DFT results

* Cr4MnS8Zn in F-43m: r2SCAN largest spin moment on one atom 4.215 μB
* IrSiY2 in Amm2: HSE12 density of states within about 0.2 eV of the Fermi level 0.453 states/eV per atom, mean Fermi velocity 4.258 10⁵ m/s